{"compound": "reaction Ir(hfac)(CO)2* → Ir(CO)2* + hfac* on Ir(211) precovered with 7.7 O per nm²", "system": "1.82 nm² cell, hfac: hexafluoroacetylacetonate", "method": "r2SCAN+rVV10//rev-vdW-DF2", "remark": "the same calculation in rev-vdW-DF2 missed its lab check on clean surfaces' barriers", "activation energy from the adsorbed reactant [eV]": 1.01, "apparent activation energy relative to the gas-phase reactant [eV]": -1.00}